Calculated properties

[a mean-field microkinetic model on rev-vdW-DF2 (worse than guessing on published processes)] thermal ALD of Co on Co(0001) from Co(tmeda)Cl2, then AlH3(N(CH3)3), doses: 10 Pa for 2 s then 100 Pa for 10 s, with 5 s purges, tmeda: tetramethylethylenediamine (remark: this model missed its lab check; the model has no sink for the precursor's carbon, so any that stays limits growth; some by-products' volatility is assumed; saturation is unsure, as dense layers rebuild the surface; by-products leave only because the model's crowding weakens their binding; the cycles deposit an excess of the co-reactant's metal, with solid AlN favoured; the co-reactant alone keeps depositing its own metal): net growth per cycle (GPC) of Co at 100 °C = 0.00 atoms/nm²
[a mean-field microkinetic model on rev-vdW-DF2 (worse than guessing on published processes)] two-step thermal ALD of CoSi by exposure of Co/Si-terminated CoSi(100) to the (η⁵-C5H5)Co(CO)2 precursor and then the SiH3Cl co-reactant, doses: 10 Pa for 2 s then 100 Pa for 10 s, with 5 s purges (remark: this model missed its lab check; growth from the precursor alone may be false; the model has no sink for the precursor's carbon, so any that stays limits growth; some by-products' volatility is assumed; no growth of CoSi, with solid SiC favoured; that may be false, as this functional puts deposition too far uphill): net growth per cycle (GPC) of Co at 200 °C = 0.00 atoms/nm², net growth per cycle (GPC) of Si at 200 °C = 0.00 atoms/nm²